DFT results

LDA predicts that Cs2TeS2 (Cmc2_1, no. 36) has an electron effective mass m* of 0.59 mₑ.
HSE06 predicts that InGa5AlSb7 (R3m) has an electron effective mass m* of 0.04 mₑ.
PBEsol gives ZnCuAgSiTe3Se (P1, no. 1) an electron effective mass m* of 0.07 mₑ.
r2SCAN gives InScSSe (R3m, no. 160) an electron effective mass m* of 0.48 mₑ.
PBEsol+D3(BJ) gives KInCl2 (R-3m) (remark: doubtful: it relaxed to a cell whose proportions differ from the given one's by over 8%) an electron effective mass m* of 0.46 mₑ.
r2SCAN gives GaAl2BAs4 (R3m) an electron effective mass m* of 0.11 mₑ.
PBEsol predicts that SnSr2Se3 (P-3m1, no. 164) has an electron effective mass m* of 0.23 mₑ.
WC gives BSiPN4 (R3) an electron effective mass m* of 1.50 mₑ.